Computed values

hexagonal lutetium sesquioxide
functional: r2SCAN
calculated E$_{g}$: 4.52 eV
measured: Lu2O3 (cubic, Ia-3): band gap 5.8 eV

HfThCl$_{8}$ (I-4m2)
functional: optB86b-vdW
calculated lowest direct band-gap energy E$_{dir}$: 3.363 eV